Calculated properties

K₂Y₂S₃O [Pm] / DFT (PBE) (remark: doubtful: it includes the strain energy of another functional's geometry) / energy of mixing ΔE_mix (reference states: KYS₂ and KYO₂, both in space group R3̄m): 54.25 meV atom⁻¹
K₂Y₂SO₃ [Pm] / DFT (PBE) (remark: doubtful: it includes the strain energy of another functional's geometry) / energy of mixing ΔE_mix (reference states: KYS₂ and KYO₂, both in space group R3̄m): 72.99 meV atom⁻¹